crystal; symmetry; case; functional; remark; result
InZn₂AgSe₄; I-42m; -; DFT-PBEsol; -; lowest zone-center optical phonon frequency (negative if imaginary) 44.51 1/cm
GaAl5N6; P3m1; -; DFT (r2SCAN); -; "lowest zone-center optical phonon frequency (negative if imaginary) 101.9 1/cm; lattice thermal conductivity at room temperature, averaged over x, y and z 141.4 W/m-K; lattice thermal conductivity perpendicular to the c axis at room temperature 180.3 W/m-K; κl,avg (300 K, no isotope scattering) 146.0 W/m-K"
A15 V₃Sb; Pm-3n; -; SevenNet-0 (machine-learned potential); -; lowest zone-center optical phonon frequency (negative if imaginary) 89.52 1/cm
In2Al2N3As; Cmm2; -; DFT-PBEsol; -; lowest zone-center optical phonon frequency (negative if imaginary) 85.39 1/cm
ordered HgS₀.₂₅Se₀.₂₅Te₀.₅; I-42m; +2.4% uniaxial deformation along [110], cell otherwise fixed; DFT (r2SCAN); -; lowest zone-center optical phonon frequency (negative if imaginary) 12.88 1/cm
niobium subnitride; R-3m; at 8 GPa; DFT-PBEsol; -; lowest zone-center optical phonon frequency (negative if imaginary) 160.7 1/cm
AlBN₂; P-4m2; at 5 GPa; DFT (r2SCAN); -; "lowest zone-center optical phonon frequency (negative if imaginary) 447.4 1/cm; lattice thermal conductivity at room temperature, averaged over x, y and z 121.5 W/m-K; lattice thermal conductivity perpendicular to the c axis at room temperature 131.1 W/m-K; c-axis lattice thermal conductivity at room temperature 102.5 W/m-K; κl,avg (300 K, no isotope scattering) 125.0 W/m-K"
ordered HgSn₀.₅Si₀.₅As₂; I-4; -; DFT (r2SCAN); -; lowest zone-center optical phonon frequency (negative if imaginary) 24.07 1/cm
SnInNaO₄; I-4; at the lattice parameters of NaInGeO₄; DFT-PBEsol; -; "lowest zone-center optical phonon frequency (negative if imaginary) 125.6 1/cm; average high-frequency dielectric constant 3.546; mean long-wavelength refractive index 1.883; signed birefringence (nε − nω) 0.077"
ordered CdS₀.₅Se₀.₅; I4₁/amd; -1.5% biaxial strain parallel to (001); DFT (r2SCAN); -; lowest zone-center optical phonon frequency (negative if imaginary) 54.17 1/cm
Zn₂Ru₂LaC; P4/mmm; -; PET-OMAD-S (machine-learned potential); -; lowest zone-center optical phonon frequency (negative if imaginary) -48.88 1/cm
MgHf3N4; Pm-3m; -; DFT (r2SCAN); -; lowest zone-center optical phonon frequency (negative if imaginary) 140.2 1/cm
ordered Hf₀.₂₅Zr₀.₇₅Ag₂; Immm; at the lattice parameters of HfZr₃Pd₈; DFT (r2SCAN); -; lowest zone-center optical phonon frequency (negative if imaginary) -36.58 1/cm
SnSi7; I-42m; at 1 GPa; DFT-PBEsol; -; "lowest zone-center optical phonon frequency (negative if imaginary) 98.35 1/cm; lattice thermal conductivity at room temperature, averaged over x, y and z 33.53 W/m-K; lattice thermal conductivity perpendicular to the c axis at room temperature 35.59 W/m-K; c-axis lattice thermal conductivity at room temperature 29.41 W/m-K; κl,avg (300 K, no isotope scattering) 35.99 W/m-K"
SnIn; P4/mmm; +1% axial strain in the [100] direction; DFT (r2SCAN); doubtful: the k-mesh, or the interpolation on it, may be too coarse; lowest zone-center optical phonon frequency (negative if imaginary) -26.52 1/cm
SnCd₇; Fm-3m; -; MACE-MPA-0 (machine-learned potential); -; lowest zone-center optical phonon frequency (negative if imaginary) 27.73 1/cm